Computed values

Task: estimate the GW (G₀W₀@LDA) result for HZO (P-4m2, no. 115) (-2% strain applied along the [001] axis).
Answer: computed direct band gap 5.981 eV

Q: What does PBE+D3 give for SnO2 (P6222)?
A: The computed direct band gap is 2.063 eV.
Experiment gives SnO2 (P42/mnm) a band gap of 3.5 eV (approximate).